Calculated properties

r²SCAN-D4//ωB97X-D3(BJ) gives the gas-phase dissociative ionization e⁻ + Ru(CO)3(OH2) → Ru(CO)2(OH2)⁺ + CO + 2 e⁻ (remark: not checked against measurements) a thermochemical threshold energy at 0 K of 8.76 eV.
PBEsol ΔSCF on r²SCAN+rVV10 geometries predicts that an O atom (bonded to 3 W of the surface) of adsorbed atomic O on clean W(110) (adsorption density 0.88 nm⁻²) (remark: not checked against measurements) has a core-level O 1s binding-energy shift (relative to O bonded to 2 H in gaseous H2O, after adding the adsorbate-free surface's work function) of -4.18 eV.
r²SCAN on r²SCAN+rVV10 geometries gives an N atom (bonded to 2 C and Zr) of intact adsorbed Zr(NMe2)4 on hydroxylated alpha-phase Al$_2$O$_3$ (0001) with 15.3 × 10¹⁴ bridging OH groups per cm² (adsorption density 0.73 nm⁻²) a Bader charge of N (ground state) of -1.29 e, a Bader charge of N (with the core hole, counting its charge) of -1.21 e and an adsorbate's gain of Bader electrons with the core hole (which overstates the charge transfer) of 0.12.
RPBE//rev-vdW-DF2 predicts that the reaction CH3C(O)NCH* → CH3C(O)N* + CH* on Ni(111) (remark: not checked against measurements) has a reaction energy (each species adsorbed separately) of -0.42 eV.
r²SCAN predicts that an O atom (bonded to 1 In, 1 Ga and 1 Zn; 3.56 Å from the defect) at interstitial H (charge -1; as a hydroxyl; nearest metals Ga at 2.4 Å, In at 2.6 Å, In at 2.6 Å, Zn at 3.0 Å and Ga at 3.2 Å) in amorphous phase of InGaZnO$_4$ (270 K/ps quench) (remark: such values missed their lab check; a learned potential made the glass; it may ionize in a larger cell; metals trap two of the electrons, and in HSE06 such forms are almost never as stable as charge +1; includes a lasting rearrangement of the glass) has a quadrupole coupling C_Q of ¹⁷O of 4.27 MHz and a field-gradient asymmetry η of 0.52.
RPBE gives pseudomorphic Zr on clean ZrN(100) (remark: the same calculation in r2SCAN+rVV10 missed its lab check on wetting; the program warned about an electronic state) an energy per atom to add monolayer 3 from the unstrained bulk metal of 0.02 eV.
r²SCAN+rVV10 predicts that the band of the O-H stretch of hydrogen-bonded OH bonded to Ga (2 modes per cell) on hydroxylated β-Ga$_2$O$_3$(010) surface with 5.8 terminal and 5.8 bridging OH groups per nm² (1.4 nm² surface cell) (remark: noisy force constants) has a Cartesian force constant between the bond's two atoms (along the bond) of 43.8 eV/Å².
DLPNO-CCSD(T)/CBS//B3LYP-D4 plus ωB97M-V/SMD solvation predicts that the transformation of CH$_3$C(O)OOH plus SiH$_3$(GeH$_3$) into CH$_3$COOH plus SiH$_2$(OH)(GeH$_3$) under aqueous conditions (un-ionized molecules at 1 M in pure water, without explicit solvation) (remark: checked against only a few measurements) has a Gibbs energy of reaction at 25 °C of -419.7 kJ/mol.
GGA-PBEsol gives randomly placed interstitial N atoms in NiSi$_2$ (nickel disilicide) (Fm-3m, #225) (5.8 defects per 100 lattice sites) (remark: not fully relaxed) a shortest distance from N to the nearest N of 2.62 Å, a shortest distance from N to the nearest Ni of 1.83 Å, a shortest distance from N to the nearest Si of 1.68 Å, a shortest distance from Ni to the nearest Ni of 2.71 Å, a shortest distance from Ni to the nearest Si of 2.14 Å and a shortest distance from Si to the nearest Si of 2.38 Å.
r²SCAN+rVV10 gives the reaction C2H5S* + H2 → EtSH + H* at a full inhibitor layer of ethanethiol (bound by EtSH → C2H5S* + ½ H2; 6.1 per nm²) on clean Cu(111) (surface cell area 1.48 nm²) a H-S distance at the transition state (a bond that the reaction forms) of 1.70 Å, a H-H distance at the transition state (a bond that the reaction breaks) of 1.06 Å, a S-Cu distance at the transition state (a bond that the reaction breaks, shortest of 3) of 2.31 Å, a S-Cu distance at the transition state (a bond that the reaction breaks, longest of 3) of 2.85 Å, a lower bound on the transition state's imaginary frequency of 974 cm-1 and a zero-point correction to the transition-state energy (relative to the separated reactants) of 0.02 eV.
r²SCAN+rVV10//rev-vdW-DF2 predicts that the reaction between adsorbed Al(CH$_3$CH(CH$_2$)CH$_3$)2 and adsorbed Ta(CH$_3$)$_3$Cl$_2$ yielding Al(CH$_3$CH(CH$_2$)CH$_3$)2Cl and Ta(CH$_3$)$_3$Cl adsorbates on aluminum-terminated Al$_3$Ta(110) (remark: this method puts whole depositions too far uphill; an adsorbed state has a lower form, perhaps behind a barrier; a pose with a barely broken bond is lower) has a reaction energy (each species adsorbed separately) of -2.30 eV.
r²SCAN on HSE06 geometries gives a V$_\text{Ti}$ center in rutile titanium dioxide (charge -1, spin 1/2, about C1 symmetry, nucleus: Ti with 6 O at 1.80 to 2.24 Å, 2.24 Å from the atom with the most spin) (remark: this charge is never the stable one; the state is in doubt) a quadrupole coupling eQVzz/h of ⁴⁷Ti of -39.3 MHz and a net spin on the atom (in its Voronoi cell) of -0.002 electrons.
r²SCAN ΔSCF on r²SCAN+rVV10 geometries gives an O atom (in C2H4O; bonded to C, and to Si of the surface) of reacted MeCHO (inserted into a surface Si-N bond) on amorphous Si3N4 with 4.3 NH2 and 4.3 NH per nm² (coverage 0.86 per nm²) (remark: not checked against measurements; one small patch, and a learned potential made the glass; the surface is metastable, as it has a lower form; other products may be lower) a core-level O 1s binding-energy shift (relative to O bonded to C in gaseous MeCHO) of -3.10 eV, an initial-state part of the O 1s shift (relative to O bonded to C in gaseous MeCHO) of -1.15 eV and a final-state (screening) part of the O 1s shift (relative to O bonded to C in gaseous MeCHO) of -1.95 eV.
transition-state theory on ωB97M-V//r²SCAN+rVV10 gives the reaction Ru(tmm)(CO)3 → Ru(tmm)(CO)2* + CO (Ru(tmm)(CO)3 = tricarbonyl(trimethylenemethane)ruthenium) on amorphous SiO$_2$ with 4.1 OH per 100 Å² of surface (in-plane cell area 1.45 nm², pressure of the gas 10 Pa) (remark: r2SCAN+rVV10 missed its lab check on sticking probabilities; one patch of a glass that a learned potential made; the adsorbed and transition states count from slightly different forms of the surface; the saddle may be that of another motion; the slab has a lower form; with estimated vibrations) a log10 of the rate constant of the reaction from the adsorbed state in s⁻¹ (250 °C) of -4.0.
HSE06 gives the adsorbed O atom on suspended single-layer penta-PdSe$_2$ (remark: a hybrid suits the metal reservoir poorly; not checked against measurements) a formation energy when neutral (from O2 gas) of -0.06 eV.
LDA gives tetragonal (P42/nmc) Hf0.5Zr0.5O2 with Sr on 3.12% of the cation sites and compensating vacancies on 1.56% of the O sites (clamped to the polar phase's (001) plane at -1% biaxial strain, in its own lowest orientation, one quasi-random Zr16Hf15SrO63 cell) (remark: not checked against measurements) a mean optical permittivity of 5.34.
ωB97M-V//ωB97X-D3(BJ) gives gaseous Mo(CO)5(OH2) (name: aquapentacarbonylmolybdenum) a C 2p share of the extra electron's orbital in the fragmented anion of 42 %, a O 2p share of the extra electron's orbital in the fragmented anion of 20 %, a Mo 4d share of the extra electron's orbital in the fragmented anion of 20 %, a share of the extra electron's orbital in the fragmented anion that lies outside the free atoms' occupied shells of 6 % and a root-mean-square radius of the extra electron's orbital in the fragmented anion of 2.2 Å.
optB88-vdW//rev-vdW-DF2 gives the reaction SiHN(C(CH3)(NCH3))(CH3)* → Me-amd* + SiH* on Ni/Si-terminated NiSi(111) (Me-amd: N,N'-dimethylacetamidinate) (remark: the same calculation in rev-vdW-DF2 missed its lab check; the surface itself rearranges; the saddle has no imaginary mode on a rigid slab) an activation barrier from the adsorbed reactant of 0.27 eV.
GGA-PBEsol predicts that the coincidence interface of B20 CoSi(001) with N-terminated TiN(111) (matched at 6:15 surface cells, rotated by 0°, TiN strained by 1.5% and -2.4%) (remark: the same calculation in r2SCAN missed its lab check; an idealized interface; the interface was relaxed in a higher electronic state; its electronic or magnetic state is unsure) has a work of adhesion of 2.24 J/m² and a work of separation (each face keeping its interfacial atoms) of 2.24 J/m².
optB88-vdW//r²SCAN+rVV10 gives MoO2Br2 adsorbed on bare Co(0001) (0.84 nm² cell) (remark: not checked against measurements; the adsorbed molecule has a nearly broken bond) a molecular adsorption energy (negative if bound) of -2.54 eV.
ωB97M-V//r²SCAN+rVV10 predicts that the reaction Sn* + 4 F* + 4 CH4(g) → Sn vacancy + Sn(CH3)4(g) + 4 HF(g) at a top Sn atom (originally bonded to 6 F) on SnF$_4$(001) facet (1.65 nm² supercell) (remark: r2SCAN+rVV10 missed its lab check on which materials etch) has an overall reaction energy per atom removed of 7.22 eV.
DD-RSH-CAM predicts that a Si$_\text{i}$ center in Cu$_2$O (cuprous oxide) (Pn-3m, #224) (remark: this charge state isn't settled) has a distance from the Si atom to its nearest neighbour, O (charge +1) of 1.66 Å and a distance from the Si atom to its nearest neighbour, O (charge -1) of 1.66 Å.
r²SCAN+rVV10//rev-vdW-DF2 predicts that the reaction Mo((CH3)3CN)2(N(CH3)2)2(g) + 16/3 O3(g) → Mo(s) + 12 CO(g) + 15 H2(g) + 4 NO(g) (remark: this method missed its lab check, putting depositions too far uphill) has an electronic reaction energy of -6.69 eV, a reaction free energy with each gas at 1 bar (200 °C) of -26.70 eV, a reaction free energy with each gas at 1 bar (300 °C) of -30.12 eV and a reaction free energy with each gas at 1 bar (400 °C) of -33.55 eV.
r²SCAN gives diffusion of the Ru vacancy along the coincidence interface of RuAl(110) with Si-terminated 3C-SiC(111) (13:20 surface unit cells, twist angle 16.1°, in-plane strain in SiC of 0.8% and -1.3%) (remark: this method missed its lab check; an idealized interface) a migration barrier (along [001]) of 2.83 eV, a migration barrier (along [1-10]) of 2.83 eV, a migration barrier in the easiest direction minus the bulk's of 0.72 eV and a migration barrier in the easiest direction minus the bulk's, plus the segregation energy of -0.19 eV.
B2GP-PLYP-D3(BJ)//ωB97X-D3(BJ) gives dissociative electron attachment to gas-phase CrI$_3$ yielding CrI$_2$⁻ + I (remark: not checked against measurements; spin-contaminated) a thermochemical threshold energy at 0 K of -1.26 eV.
rev-vdW-DF2 gives NH2 adsorbed on Si-terminated Mo3Si(110) (remark: this method missed its lab check) a formation energy (against NH3(g) and H2(g)) of -0.87 eV.
r²SCAN+rVV10 predicts that w-GaN:In with In at 16.7% of cation sites ((0001) thin film under -2% biaxial strain, one quasirandom Ga$_{40}$In$_8$N$_{48}$ supercell) has a mean Born effective charge of Ga (perpendicular to c) of 2.63 e, a mean Born effective charge of Ga (along c) of 2.79 e, a mean Born effective charge of In (perpendicular to c) of 2.74 e, a mean Born effective charge of In (along c) of 2.91 e, a mean Born effective charge of N (perpendicular to c) of -2.65 e and a mean Born effective charge of N (along c) of -2.81 e.
r²SCAN+rVV10 predicts that a C atom (bonded to 3 H and C; C-C 1.49 Å; the lower in binding energy of 2 such; one of 2 alike) of gaseous pentamethylcyclopentadiene (C5Me5H) (gas phase, single molecule) has a shortest bond length C-H of 1.09 Å and a longest bond length C-H of 1.10 Å.
r²SCAN+rVV10 gives a TiN(001)/P4mm-BaTiO$_3$(001)/TiN(001) capacitor under short-circuit boundary conditions (16 cation planes thick, ending in TiO2 below and BaO above, rock-salt TiN strained to fit the film, abrupt single-domain model) (remark: not checked against measurements; the electrode is strained by up to 6.1%; carriers spilled into the film in r2SCAN+rVV10, so barriers and fields reflect a pinned band edge, not the interface) a voltage on the top electrode that makes both polarities equally stable (to first order) of -1.59 V.
ωB97X-D3(BJ) predicts that the pre-reaction complex of the gas-phase ligand exchange TaF$_5$ + SiH$_2$Cl$_2$ → TaClF$_4$ + SiH$_2$ClF (spin-zero state) has an entropy at 298 K and 1 bar relative to the separated reactants of -145.3 J/(mol K) and a total Hirshfeld charge on the first reactant's atoms of -0.19 e.
rev-vdW-DF2 gives Cl atom transfer from adsorbed SiClF$_3$ to the Si-terminated NbSi$_2$(10-12) surface, leaving SiF$_3$* a Si-Cl distance in the transition state (breaking bond) of 2.17 Å, a magnitude of the transition state's imaginary frequency (rigid slab) of 71 cm-1, a net Bader charge on the adsorbate in the transition state of -0.28 e and a zero-point correction to the forward barrier of -0.03 eV.
r²SCAN-D4//ωB97X-D3(BJ) gives the product complex of the gas-phase ligand exchange Al(CH3)2Cl + Si2H6 → AlH(CH3)Cl + CH3SiH2SiH3 (singlet) (remark: not checked against measurements) an enthalpy at 298 K relative to the separated reactants of -20.2 kJ/mol.